Task: estimate the perturbation theory (r2SCAN) result for CuGaGeTe4 [I-4] (temperature: 600, bands: hse06, carriers: electrons, doping: 19).
Answer: ε_inf specified in the AMSET settings 12.1

Q: What does PBEsol give for NaLa3RuO6 [R-3c]?
A: The shear modulus is 63 GPa and the Young's modulus is 167 GPa.